Computed values

Task: estimate the r2SCAN+SOC result for Ge replacing Sb (GeSb) (next to 3 Ag) in Ba2AgAuSb2 [P-6m2] (1/8 substitution).
Answer: substitution energy E_sub 1.4 eV

Q: What does r²SCAN give for a (100)-oriented surface of Ba3LaO4 [I4/mmm] (t_film = 5.4 Å)?
A: The electron work function is 2.6 eV.

Task: estimate the DFT-LDA result for Si replacing As (SiAs) in In6P4AsSb [P3m1] (1/4 substitution) (remark: doubtful: it includes the strain energy of another functional's geometry).
Answer: substitution energy E_sub 1.0 eV

Task: estimate the HSE result for Rb2AuCuTe2 [C2/m].
Answer: a-axis length 16.37 Å, unit-cell edge length b 5.459 Å, cell length c 5.459 Å, density ρ 4.673 g/cm³, average nearest-neighbor distance 2.923 Å and β (conventional cell) 90.19 deg

Task: estimate the DFT-LDA result for a (111)-oriented surface of L12 NbRh3 (t_film = 8.9 Å) (remark: doubtful: it includes the strain energy of another functional's geometry).
Answer: E_surf 2.8 J m⁻²

Q: What does MACE-MPA-0 (machine-learned potential) give for LiTl2TiCl6 [R-3]?
A: The V/N is 25 Å^3/atom.

Q: What does r²SCAN give for MgHg3ZnTe5 [R3m]?
A: The V/N is 34 Å^3/atom.

Task: estimate the GGA-PBEsol result for a (100)-oriented surface of SrRhCoSi2 [I-4m2] (t_film = 4.0 Å).
Answer: DOS near EF (about ±0.2 eV) 0.834 states/eV per atom